{"compound": "AgAuZr2", "space_group": "P4/mmm", "method": "DFT-LDA", "DOS within ~0.2 eV of EF [states/eV per atom]": 1.006, "average vF [10⁵ m/s]": 4.829}
{"compound": "MoV2S6", "space_group": "R-3", "method": "v2-sregTM", "DOS within ~0.2 eV of EF [states/eV per atom]": 0.633}
{"compound": "CuPt3Y2", "space_group": "R-3m", "method": "HSE06 hybrid DFT", "DOS within ~0.2 eV of EF [states/eV per atom]": 0.424}
{"compound": "RuNb3CN3", "space_group": "Pm", "method": "HSE06 hybrid DFT", "DOS within ~0.2 eV of EF [states/eV per atom]": 0.183}
{"compound": "W3VN4", "space_group": "Amm2", "system": "on the lattice of TaW3N4", "method": "HSE06 hybrid DFT", "DOS within ~0.2 eV of EF [states/eV per atom]": 0.442}
{"compound": "TaNbGe", "space_group": "Fmmm", "method": "optB86b-vdW", "DOS within ~0.2 eV of EF [states/eV per atom]": 0.646}
{"compound": "GaCd3In2Zn2Sr2", "space_group": "C2", "method": "r2SCAN meta-GGA", "DOS within ~0.2 eV of EF [states/eV per atom]": 0.407}
{"compound": "Ni2Nb3", "space_group": "I4/mmm", "system": "on the lattice of Nb3Pd2", "method": "DFT-LDA", "DOS within ~0.2 eV of EF [states/eV per atom]": 1.070}
{"compound": "LaPt2Ge2", "space_group": "I4/mmm", "method": "r2SCAN+SOC", "DOS within ~0.2 eV of EF [states/eV per atom]": 0.568}
{"compound": "GaPd2La", "space_group": "P63/mmc", "method": "HSE06 hybrid DFT", "DOS within ~0.2 eV of EF [states/eV per atom]": 0.404}
{"compound": "Si4GeSn3", "space_group": "Cmm2", "system": "+4.5% biaxial strain in the (001) plane", "method": "r2SCAN meta-GGA", "DOS within ~0.2 eV of EF [states/eV per atom]": 0.028, "energy difference ΔE with respect to the unstrained lattice [meV/atom]": 35.17, "direction-averaged in-plane stress σip (positive for tension) [GPa]": 4.604}
{"compound": "SnAg5", "space_group": "P-62m", "system": "+1% biaxial strain in the (0001) plane", "method": "optB86b-vdW", "DOS within ~0.2 eV of EF [states/eV per atom]": 0.326}
{"compound": "Ni5Pd", "space_group": "Cmmm", "method": "DFT-LDA", "DOS within ~0.2 eV of EF [states/eV per atom]": 1.759, "spin polarisation near the Fermi level [%]": -77.56, "maximum local spin moment [μB]": 0.650}
{"compound": "Mo7Ta", "space_group": "Cmmm", "method": "r2SCAN meta-GGA", "DOS within ~0.2 eV of EF [states/eV per atom]": 0.534}
{"compound": "RuTiZr", "space_group": "I4mm", "method": "r2SCAN meta-GGA", "DOS within ~0.2 eV of EF [states/eV per atom]": 0.897, "average vF [10⁵ m/s]": 3.098, "isotropically averaged Drude plasma energy [eV]": 4.168, "ab-plane unscreened plasma frequency [eV]": 4.687, "ħω_p,c [eV]": 2.859, "bulk resistivity × MFP, directional mean [10⁻¹⁶ Ω m²]": 10.15}
{"compound": "Al3PtTi2", "space_group": "R-3m", "method": "PBEsol+SOC", "DOS within ~0.2 eV of EF [states/eV per atom]": 0.939}
{"compound": "MoSc2C2", "space_group": "C2/c", "method": "optB86b-vdW", "DOS within ~0.2 eV of EF [states/eV per atom]": 0.547}
{"compound": "NiAs-type SnIr", "method": "LAK", "DOS within ~0.2 eV of EF [states/eV per atom]": 0.381, "average vF [10⁵ m/s]": 8.324}
{"compound": "Pd2SiGe2", "space_group": "Cm", "method": "DFT (PBEsol)", "DOS within ~0.2 eV of EF [states/eV per atom]": 0.388}
{"compound": "Ti2ZrSe6", "space_group": "P-3m1", "system": "-3.6% uniaxial strain along [1-100]", "method": "HSE06+D3(BJ)", "DOS within ~0.2 eV of EF [states/eV per atom]": 0.106, "energy difference ΔE with respect to the unstrained lattice [meV/atom]": 10.42, "uniaxial stress (+ tensile, − compressive) [GPa]": -4.281}
{"compound": "In4AsBi3", "space_group": "P-43m", "system": "on the lattice of Ga4AsBi3", "method": "r2SCAN+D3(BJ)", "DOS within ~0.2 eV of EF [states/eV per atom]": 0.014}
{"compound": "MgCdPd3Si", "space_group": "R3m", "system": "+0.8% uniaxial strain along [1-100]", "method": "vdW-DF3-opt2", "DOS within ~0.2 eV of EF [states/eV per atom]": 0.218, "energy difference ΔE with respect to the unstrained lattice [meV/atom]": 0.426, "uniaxial stress (+ tensile, − compressive) [GPa]": 1.157}
{"compound": "Hf2PtPd", "space_group": "Cmmm", "method": "SCAN", "DOS within ~0.2 eV of EF [states/eV per atom]": 0.781, "average vF [10⁵ m/s]": 5.461}
{"compound": "MoGeSi", "space_group": "C2/m", "method": "SCAN", "DOS within ~0.2 eV of EF [states/eV per atom]": 0.087}